Computed values

Q: What does r²SCAN give for Hf₄ZrCu (space group P4/mmm, #123)?
A: The modulus of the copper nuclear quadrupole coupling e²Qq/h is 19.6 MHz and the max. NQR freq. (Cu) is 9.81 MHz.

Q: What does r2SCAN+U give for rhombohedral double perovskite Sr₂CrOsO₆?
A: The modulus of the chromium nuclear quadrupole coupling e²Qq/h is 0.358 MHz, the max. NQR freq. (Cr) is 0.179 MHz, the principal component of the electric field gradient at the oxygen site is 8.59 ×10²¹ V/m², the asymmetry parameter of the electric field gradient at O is 0.04, the modulus of the oxygen nuclear quadrupole coupling e²Qq/h is 5.32 MHz and the max. NQR freq. (O) is 1.59 MHz.

Q: What does r²SCAN give for BaCuP₂ (space group Cmcm, #63)?
A: The modulus of the copper nuclear quadrupole coupling e²Qq/h is 8.50 MHz and the max. NQR freq. (Cu) is 4.43 MHz.

Q: What does r2SCAN+rVV10 give for RbK₂InCl₄ (space group P2/m, #10)?
A: The modulus of the indium nuclear quadrupole coupling e²Qq/h is 12.7 MHz and the max. NQR freq. (In) is 2.12 MHz.